Computed values

2H-tungsten diselenide in P63/mmc, No. 194, substitutional chlorine impurity at the selenium site (Cl_Se), net spin 0 μB at charge +1 and 1 μB at charge 0
functional: HSE06 + one-dimensional multiphonon theory
remark: from an extrapolated curve; near or past the s-wave limit, so it only shows fast capture; such values missed their lab check badly, and real capture can be far faster
electron trapping cross-section at 300 K, direct multiphonon mechanism, trap charge +1 before capture: 5.3e-13 cm²
electron trapping cross-section at 150 K, direct multiphonon mechanism, trap charge +1 before capture: 1.3e-12 cm²
electron trapping cross-section at 450 K, direct multiphonon mechanism, trap charge +1 before capture: 2.9e-13 cm²
electron capture coefficient C_n at 300 K by direct multiphonon capture, initial charge state +1: 9.3e-06 cm³/s
E_σ for electron capture near 300 K, initial charge state q = +1: -0.04 eV

ordered Hf0.5Zr0.5O2 in Pc, No. 7, substitutional aluminum impurity at the hafnium site (Al_Hf), net spin 1 μB at charge 0 and 0 μB at charge -1
functional: r2SCAN + one-dimensional multiphonon theory with HSE06 coupling
remark: the same atoms are lower as another defect; the host also self-traps holes; from an extrapolated curve; near or past the s-wave limit, so it only shows fast capture; such values missed their lab check badly, and real capture can be far faster
σ_p (direct multiphonon, 300 K, q = -1): 8.5e-15 cm²

zinc blende gallium phosphide in F-43m, No. 216, substitutional nickel impurity at the gallium site (Ni_Ga), net spin 2 μB at charge -1 and 1 μB at charge -2
functional: r2SCAN + one-dimensional multiphonon theory with HSE06 coupling
remark: from an extrapolated curve; other routes probably dominate; such values missed their lab check badly, and real capture can be far faster
electron trapping cross-section at 300 K, direct multiphonon mechanism, trap charge -1 before capture: 6.1e-20 cm²

zinc-blende GaAs in F-43m, vacancy of As next to interstitial H, net spin 1 μB at charge -1 and 0 μB at charge -2
functional: HSE06 + one-dimensional multiphonon theory
remark: one charge is never the lowest (negative U); the same atoms are lower as another defect; one vibration describes it poorly; such values missed their lab check badly, and real capture can be far faster
electron trapping cross-section at 300 K, direct multiphonon mechanism, trap charge -1 before capture: 1.7e-18 cm²
electron trapping cross-section at 150 K, direct multiphonon mechanism, trap charge -1 before capture: 1.3e-20 cm²
electron trapping cross-section at 450 K, direct multiphonon mechanism, trap charge -1 before capture: 7.7e-18 cm²
electron capture coefficient C_n at 300 K by direct multiphonon capture, initial charge state -1: 7.9e-11 cm³/s
E_σ for electron capture near 300 K, initial charge state q = -1: 0.12 eV

3C-silicon carbide, substitutional silver impurity at the silicon site (Ag_Si), net spin 3 μB at charge 0 and 2 μB at charge -1
functional: HISS + one-dimensional multiphonon theory with HSE06 coupling
remark: the spin is unsure; from an extrapolated curve; such values missed their lab check badly, and real capture can be far faster
electron trapping cross-section at 300 K, direct multiphonon mechanism, trap charge 0 before capture: 5e-17 cm²

diamond cubic silicon, carbon at a substitutional site complexed with platinum at a substitutional site (C_Si–Pt_Si), net spin 0 μB at charge 0 and 1 μB at charge -1
functional: DD-r2SCAN + one-dimensional multiphonon theory with HSE06 coupling
remark: from an extrapolated curve; such values missed their lab check badly, and real capture can be far faster
electron trapping cross-section at 300 K, direct multiphonon mechanism, trap charge 0 before capture: 4.9e-16 cm²

monoclinic gallium oxide, substitutional rhenium impurity at the gallium site (Re_Ga), on the Ga site with 6 O neighbours at a mean 2.00 Å, net spin 2 μB at charge +2 and 3 μB at charge +1
functional: HISS + one-dimensional multiphonon theory with HSE06 coupling
remark: the carrier changes its orbital on the way; other routes probably dominate; such values missed their lab check badly, and real capture can be far faster
electron trapping cross-section at 300 K, direct multiphonon mechanism, trap charge +2 before capture: 1.8e-23 cm²

cubic aluminum arsenide, aluminum vacancy (V_Al), net spin 1 μB at charge -2 and 0 μB at charge -3
functional: HISS + one-dimensional multiphonon theory with HSE06 coupling
remark: such values missed their lab check badly, and real capture can be far faster
electron trapping cross-section at 300 K, direct multiphonon mechanism, trap charge -2 before capture: 1.2e-20 cm²